First-principles data

PbLu5Y6O18 (space group Pm) by r²SCAN → magnetization M 0.00 μB per atom
Hg4CdTe5 (space group I-4) by r2SCAN+rVV10 → magnetization M 0.00 μB per atom
Tl4PbCdV6O24 (space group C2/m) by r2SCAN+U → magnetization M 0.00 μB per atom
Cu2WTe4 (space group I-42m) by r²SCAN → magnetization M 0.00 μB per atom
Cs3SbO3 (space group P213) by r2SCAN+rVV10 → magnetization M 0.00 μB per atom
Bi2ZnO4 (space group P4/ncc) by HSE06 → magnetization M 0.00 μB per atom
Cs2LiAlAs2 (space group Ibam) by r²SCAN → magnetization M 0.00 μB per atom
CaCdW2O8 (space group I-4) by r²SCAN → magnetization M 0.00 μB per atom
AsP3S6 (space group P-1) by HSE06+D3 → magnetization M 0.00 μB per atom
WNiB (space group Pnma) by PBEsol → magnetization M 0.00 μB per atom
CsHf3N4 (space group R-3m) by r²SCAN → magnetization M 0.00 μB per atom
1T-GeS2 (space group P-3m1) by r2SCAN+D4 → magnetization M 0.00 μB per atom
TiGe2O6 (space group C2/c) by HSE06 → magnetization M 0.00 μB per atom
NaZr2PS2 (space group P-3m1) by r²SCAN → magnetization M 0.00 μB per atom
Ca4SiTe2 (space group I-42d) by r²SCAN → magnetization M 0.00 μB per atom
KZnSiO2(BO3) (space group P2_12_12_1) by r²SCAN → magnetization M 0.00 μB per atom
Cs4Fe5Ge4Si3O24 (space group P-1) by r2SCAN+U (remark: the magnetic order is undecided) → magnetization M 0.00 μB per atom
NaMn4CoBi4 (space group C2/m) by r²SCAN → magnetization M 1.69 μB per atom
Mg2ZnBeTe4 (space group Pm) by r2SCAN+rVV10 → magnetization M 0.00 μB per atom
ScPt5Si (space group P4/mmm) by PBEsol → magnetization M 0.00 μB per atom
CuVMo3S8 (space group Pnma) by r²SCAN → magnetization M 0.00 μB per atom
Ag3ScI6 (space group P31m) by r²SCAN → magnetization M 0.00 μB per atom
NaCl-type ScS by r²SCAN → magnetization M 0.00 μB per atom
ZnBe3Te4 (space group P-4m2) by r²SCAN → magnetization M 0.00 μB per atom
Ti5Re2O14 (space group P21/c) by r²SCAN → magnetization M 0.00 μB per atom
Ca26RuC27Se9 (space group P3m1) by HSE06 → magnetization M 0.00 μB per atom
KB4C2N3 (space group Amm2) by r²SCAN → magnetization M 0.00 μB per atom
Sc2WRe3 (space group P6_3/mmc) by r²SCAN → magnetization M 0.00 μB per atom
Ca7Mg10Al16Te40 (space group R3) by r²SCAN → magnetization M 0.00 μB per atom
Cu2NiReTe4 (space group Fmm2) by r2SCAN+rVV10 → magnetization M 0.12 μB per atom
Na3ScF6 (space group Ia-3) by r2SCAN+rVV10 → magnetization M 0.00 μB per atom
Bi2TiO5 (space group Cmc21) by r²SCAN → magnetization M 0.00 μB per atom